Computed values

Formula	System	Theory	Remark	Result
Al adatom on Al/Lu-terminated C15 Al2Lu(110)	most stable bulk-truncated termination	r2SCAN	not checked against measurements; a lower path may exist; uses lower magnetic states in which it wasn't relaxed; a lower electronic state may exist; this ideal face wouldn't be stable in equilibrium	Vineyard attempt frequency (across [-110]) 24 THz; magnitude of the saddle's imaginary frequency (across [-110]) 3.1 THz
Si adatom on HfSi(110) (FeB-type, Hf/Si-terminated)	unreconstructed surface	r2SCAN	not checked against measurements; another, rearranged cut of this plane is lower; this ideal face wouldn't be stable in equilibrium	Vineyard attempt frequency (across [001]) 35 THz; magnitude of the saddle's imaginary frequency (across [001]) 4.7 THz